Computed values

HSE06 on r2SCAN geometries predicts that an O atom (bonded to 3 In; 3.16 Å from the defect) at an O vacancy (charge 0; the missing O was bonded to 2 In and 2 Zn; nearest metals In at 1.4 Å, Zn at 2.2 Å, Zn at 2.6 Å, Zn at 2.6 Å and In at 2.7 Å) in a-In–Ga–Zn–O with cation ratio In:Ga:Zn = 5:1:6 (remark: such values missed their lab check; a learned potential made the glass) has a C_Q(¹⁷O) of 5.02 MHz.
r2SCAN-D4//ωB97X-D3(BJ) predicts that the gas-phase dissociation Ni(C2H4) → Ni + C2H4 (remark: not checked against measurements; an electronic state is unsure) has a bond cleavage energy at 0 K of 1.55 eV.